r2SCAN predicts that Pt2Rh2CuAl3 (Pmmm) (3 + 3 superlattice) has a mean distance from Pt to its 8 nearest neighbours of 2.627 Å.
PBEsol gives Cr3Ge (P6_3/mmc, no. 194) an energy of formation of 0.0 eV/atom.
WC gives Au2InSn (P-6m2, no. 187) (1/1 superlattice) a bulk modulus of 90 GPa.
SevenNet-l3i5 (machine-learned potential) gives MoPd2 (I4/mmm, no. 139) a volume of 15 Å³/atom.
PBEsol predicts that FeMo4 (I4/m, no. 87) has a lattice constant a of 6.840 Å, a lattice constant c of 3.116 Å, a density of 10.02 g/cm³, a mean distance to the nearest neighbour of 2.636 Å and a mean distance from Mo to its 8 nearest neighbours of 2.667 Å.
PBEsol predicts that CuMoTi (P4/nmm, no. 129) has a volume of 14 Å³/atom.
r2SCAN+SOC predicts that AlLa4Zn2 (R-3m, no. 166) (remark: doubtful: it includes the strain energy of another functional's geometry) has an energy of formation of -0.2 eV/atom.
HSE06 predicts that CsFrH2Pt (I4mm, no. 107) (1/1 superlattice) has a calculated band gap of 2.1 eV.
HSE06 predicts that Ca2Pt2Zn (Immm, no. 71) has a density of states within about 0.4 eV of the Fermi level of 0.314 states/eV per atom.
r2SCAN+SOC predicts that Hf4AgHgN2 (P-6m2) (1 + 1 superlattice) has a volume of 16 Å³/atom.
PBEsol gives Cd2Ti4SiC (P2/c) (2 + 2 superlattice) an energy of formation of -0.3 eV/atom.
HSE06 gives BaMgSbH (P4/nmm) a density of 4.603 g/cm³, a mean distance to the nearest neighbour of 2.782 Å, a lattice constant a of 4.642 Å, a lattice constant c of 9.523 Å and a mean distance from Sb to its 4 nearest neighbours of 2.888 Å.